- TaN (space group P-6m2, #187), La diffusion by exchange with a vacancy, Ta-site substitutional–vacancy pair, vacancy also on the Ta site: r2SCAN meta-GGA (remark: not checked against measurements; a structure wasn't relaxed in its final electronic state; activation energies built on it missed their lab check) migration barrier within the (001) plane 4.33 eV, upper bound on the migration barrier for three-dimensional diffusion 4.58 eV, energy of the highest solute–vacancy exchange transition state above the lowest-energy solute–vacancy pair 1.02 eV
- a-In–Ga–Zn–O with cation ratio In:Ga:Zn = 3:2:1, O atom (bonded to 2 In, 1 Ga and 1 Zn; 3.26 Å from the defect) at an O vacancy (charge 0; the missing O was bonded to 3 In and 1 Ga; nearest metals Ga at 1.6 Å, In at 2.0 Å, In at 2.6 Å, In at 2.6 Å and In at 3.6 Å): LAK on r²SCAN geometries (remark: such values missed their lab check; a learned potential made the glass) C_Q (e²qQ/h) of ¹⁷O -1.84 MHz